First-principles data

| Formula | System | Functional | Remark | Largest harmonic wavenumber of the hydrogen vibrations [cm-1] | Bader atomic charge of H [e] |
|---|---|---|---|---|---|
| an O vacancy holding one H in amorphous InGaZnO4 of low density (5.53 g/cm³) | charge +1, with H bonded to Ga at 1.63 Å, Zn at 1.77 Å, and 2.59 Å from the nearest O | DFT (r2SCAN) | a learned potential made the glass; this method's wavenumbers just missed their lab check | 1738 | -0.47 |
| interstitial H in amorphous In-Zn oxide (In:Zn = 2:1) | charge -1, with H bonded to Zn at 1.66 Å, In at 1.96 Å, and 2.45 Å from the nearest O | DFT (r2SCAN) | a learned potential made the glass; this method's wavenumbers just missed their lab check | 1491 | -0.44 |
| interstitial H in amorphous In-Ga-Zn oxide (In:Ga:Zn = 1:3:2) | charge -1, with H bonded to Ga at 1.64 Å, Zn at 1.76 Å, and 2.50 Å from the nearest O | DFT (r2SCAN) | a learned potential made the glass; this method's wavenumbers just missed their lab check | 1720 | -0.44 |
| an O vacancy holding one H in amorphous In-Ga-Zn oxide (In:Ga:Zn = 3:2:1) | charge +1, with H bonded to Ga at 1.63 Å, In at 1.96 Å, and 2.53 Å from the nearest O | DFT (r2SCAN) | a learned potential made the glass; this method's wavenumbers just missed their lab check | 1739 | -0.46 |
| an O vacancy holding one H in amorphous In-Ga-Zn oxide (In:Ga:Zn = 1:3:6) | charge -1, with H bonded to Zn at 1.69 Å, Zn at 1.79 Å, and 2.52 Å from the nearest O | DFT (r2SCAN) | a learned potential made the glass; this method's wavenumbers just missed their lab check | 1319 | -0.43 |
| H interstitial in amorphous In-Ga-Zn-O (In:Ga:Zn = 5:1:6) | q = -1, H–Zn = 1.75 Å, H–In = 1.77 Å, nearest O at 2.40 Å from H | DFT (r2SCAN) | a learned potential made the glass; this method's wavenumbers just missed their lab check | 1697 | -0.39 |
| one H sitting in an O vacancy of amorphous In-Ga oxide having In:Ga = 1:2 | -1 charge state, H–Ga bond length 1.51 Å, shortest H···O distance 2.56 Å | DFT (r2SCAN) | a learned potential made the glass; this method's wavenumbers just missed their lab check | 2101 | -0.37 |
| an O vacancy holding one H in amorphous Ga-Zn oxide (Ga:Zn = 5:1) | charge -1, with H bonded to Ga at 1.55 Å, Ga at 1.86 Å, and 2.42 Å from the nearest O | DFT (r2SCAN) | a learned potential made the glass; this method's wavenumbers just missed their lab check | 2076 | -0.46 |
| V_OH defect (one H inside an O vacancy) in a-In-Ga-Zn-O with In:Ga:Zn = 5:1:3 | q = +1, H–Zn = 1.70 Å, H–In = 1.94 Å, nearest O at 2.61 Å from H | DFT (r2SCAN) | a learned potential made the glass; this method's wavenumbers just missed their lab check | 1418 | -0.43 |
| a-Ga<sub>2</sub>O<sub>3</sub>:H_i | charge state -1, H bonded to two Ga atoms (1.58 and 2.06 Å), closest O 2.50 Å away from H | DFT (r2SCAN) | a learned potential made the glass; this method's wavenumbers just missed their lab check | 1861 | -0.43 |
| interstitial H in amorphous In-W oxide (In:W = 14:1) | charge -1, with H bonded to In at 1.72 Å, and 2.22 Å from the nearest O | DFT (r2SCAN) | a learned potential made the glass; this method's wavenumbers just missed their lab check | 1774 | -0.36 |
| V_OH defect (one H inside an O vacancy) in a-In-Ga-Sn-O with In:Ga:Sn = 4:1:1 | charge state -1, H bonded to two In atoms (1.83 and 1.89 Å), closest O 2.27 Å away from H | DFT (r2SCAN) | a learned potential made the glass; this method's wavenumbers just missed their lab check | 1576 | -0.41 |
| V_OH defect (one H inside an O vacancy) in a-In-Ga-Zn-O with In:Ga:Zn = 1:1:2 | q = +1, H–Zn = 1.65 Å, H–In = 2.10 Å, nearest O at 2.63 Å from H | DFT (r2SCAN) | a learned potential made the glass; this method's wavenumbers just missed their lab check | 1433 | -0.42 |
| interstitial H in amorphous In-Ga-Zn oxide (In:Ga:Zn = 3:1:1) | charge -1, with H bonded to Zn at 1.63 Å, Ga at 1.79 Å, and 2.47 Å from the nearest O | DFT (r2SCAN) | a learned potential made the glass; this method's wavenumbers just missed their lab check | 1568 | -0.44 |
| interstitial H in amorphous In-Ga-Zn oxide (In:Ga:Zn = 2:2:1) | charge -1, with H bonded to In at 1.80 Å, In at 1.85 Å, Zn at 2.21 Å, and 2.49 Å from the nearest O | DFT (r2SCAN) | a learned potential made the glass; this method's wavenumbers just missed their lab check | 1886 | -0.45 |
| one H sitting in an O vacancy of amorphous In-Zn oxide having In:Zn = 1:1 | charge state -1, H bonded to two In atoms (1.80 and 2.03 Å), closest O 2.64 Å away from H | DFT (r2SCAN) | a learned potential made the glass; this method's wavenumbers just missed their lab check | 1648 | -0.44 |